Calculated properties

Within LDA, ordered PbSe0.25S0.5Te0.25 (space group Cmmm) is found to have a Debye temperature Θ_D from the average sound velocity of 220.8 K. Within HSE12s+SOC, ordered Al0.5In0.25Ga0.25N (space group Amm2) is found to have a theoretical band-gap energy of 3.17 eV. Within HSE06, Pb3ZnS4 (lead zinc sulfide) (space group P4/mmm) (at the lattice parameters of Pb3SnS4) is found to have a minimum optical phonon frequency ω_min at the Γ point (imaginary modes negative) of -149.5 cm^-1. TiZrAg (space group I4mm) was studied in r²SCAN+SOC, where its cell volume per atom equals 19.1 Å3/atom. the Ta-Ru-Al compound TaRu3Al2 (space group P4/mmm) was studied in HSE06, where its cell volume per atom equals 14.0 Å3/atom. ordered Cd0.5Zn0.5S0.25Te0.75 (space group Pmm2) was studied in PET-OMAD-S (machine-learned potential) (remark: without LO-TO splitting), where its highest optical phonon frequency at Γ equals 249 cm^-1. TaAu5 (space group C2/m) (+3% biaxial strain in the (001) plane, other dimensions held) was studied in LDA, where its density of states within about 0.2 eV of the Fermi energy equals 0.486 states/eV per atom, its strain energy equals 39.78 meV per atom and its mean in-plane stress σ_∥ (positive = tensile) equals 11.56 GPa. Within PBEsol, Co4N (cobalt nitride) (space group Pm-3m) (+0.8% isotropic strain within the (001) plane) is found to have a cell volume per atom of 10.0 Å3/atom.